At the r2SCAN meta-GGA level, HfNi on amorphous HfO2 (remark: a learned potential made the glass; this method failed a lab check: effective work function on HfO₂) shows a Φm,eff of 3.487 eV. According to r2SCAN meta-GGA, the crystalline Ir3Cu–a-HfO2 interface, with 2 interfacial O atoms per nm² (remark: a learned potential made the glass; this method failed its lab check) has a Φm,eff of 5.191 eV. According to r2SCAN meta-GGA, the BiNi–a-ZrO2 interface (remark: a learned potential made the glass; this method failed a lab check: effective work function on HfO₂) has a Φm,eff of 4.231 eV. According to r2SCAN meta-GGA, the Sc3Mo–a-Al2O3 interface (remark: a learned potential made the glass; this method failed a lab check: effective work function on HfO₂) has a Φm,eff of 3.443 eV.